Calculated properties

| compound | symmetry | theory | shear modulus (Hill average) [GPa] | Young's modulus (Hill average) [GPa] | Poisson's ratio (Hill average) | longitudinal speed of sound in a polycrystal [km/s] | transverse speed of sound in a polycrystal [km/s] | elastic Debye temperature [K] |
|---|---|---|---|---|---|---|---|---|
| BeHg3Se2Te2 | Cmm2 | PET-MAD-S 1.6+D3(BJ) (machine-learned potential) | 18.62 | 49.65 | 0.333 | 3.147 | 1.575 | 172.6 |